1. monoclinic Ge2As3P [#8]: DFT-HSE06 computed least direct gap 1.93 eV, density 4.33 g/cm³, energy above competing phases 33 meV/atom
2. monoclinic GaAlO3 [#12], temperature: 300, grain: 20, mass of: Ga, mass: 27.0: Boltzmann equation in the hybrid HSE06, with Ga's mass set to 27 mean lattice thermal conductivity at 300 K by the Boltzmann equation in HSE06, with one element's mass changed 29.86 W/(m K), lattice thermal conductivity in its best direction at 300 K by the Boltzmann equation in HSE06, with one element's mass changed 37.58 W/(m K), lattice thermal conductivity in its worst direction at 300 K by the Boltzmann equation in HSE06, with one element's mass changed 23.12 W/(m K), ratio of the best direction's lattice thermal conductivity to the worst's at 300 K by the Boltzmann equation in HSE06, with one element's mass changed 1.63, mean lattice thermal conductivity with one isotope of each element at 300 K by the Boltzmann equation in HSE06, with one element's mass changed 30.02 W/(m K), mean width of the phonons, as a share of their frequency, at 300 K by the Boltzmann equation in HSE06, with one element's mass changed 0.86 %
3. orthorhombic SrGa2O4 [#62], (111) face: DFT-r2SCAN surface energy 1.15 J/m2
4. trigonal YAlN2 [#152]: r2SCAN, for one domain at 0 K size of the longitudinal piezoelectric coefficient d along c 0.0 pC/N
5. monoclinic Ti2O2Te [#5]: r2SCAN+U magnetic moment 0.41 μB/atom
6. tetragonal B4AsP3 [#121], temperature: 300: Boltzmann equation in PET-MAD, on a structure that the potential relaxed and DFT didn't mean lattice thermal conductivity at 300 K by the Boltzmann equation in a learned potential 276.99 W/(m K), lattice thermal conductivity in its best direction at 300 K by the Boltzmann equation in a learned potential 283.09 W/(m K), lattice thermal conductivity in its worst direction at 300 K by the Boltzmann equation in a learned potential 264.78 W/(m K), ratio of the best direction's lattice thermal conductivity to the worst's at 300 K by the Boltzmann equation in a learned potential 1.07, mean lattice thermal conductivity with one isotope of each element at 300 K by the Boltzmann equation in a learned potential 290.12 W/(m K), mean width of the phonons, as a share of their frequency, at 300 K by the Boltzmann equation in a learned potential 0.15 %
7. L21 Fe2TaAl, temperature: 300, bands: hse06, carriers: electrons, doping: 19: AMSET without the carriers' screening of phonons (r2SCAN's bands fitted to HSE06's, with spin-orbit coupling) Seebeck coefficient with 10¹⁹ electrons per cm³ at 300 K by AMSET -197 μV/K, peak power factor with electrons at 300 K by AMSET 27.8 μW/(cm K²), peak power factor with electrons at 300 K by AMSET along the best axis 27.8 μW/(cm K²), ratio of the best axis's peak power factor with electrons at 300 K by AMSET to the worst axis's at that doping 1.0, peak figure of merit with electrons at 300 K for an assumed lattice 0.61
8. trigonal ZrMo2O8 [#164], (0001) face: DFT-r2SCAN ionization potential 9.19 eV
9. tetragonal Cu2Ag2Sn [#83]: r2SCAN+rVV10 shear modulus 29 GPa, Young's modulus 81 GPa
10. monoclinic Au2SbAsTe2 [#9]: r2SCAN+rVV10 density 8.99 g/cm³, energy above competing phases 6 meV/atom, cohesive energy 3.16 eV/atom
11. 4H-InN [#186], (0001) face: DFT-r2SCAN surface energy 2.13 J/m2
12. CdI2-type GeI2: r2SCAN+rVV10 density 5.09 g/cm³, energy above competing phases -42 meV/atom, cohesive energy 2.63 eV/atom [measured: cohesive energy = 2.31 eV per atom (heats of formation)]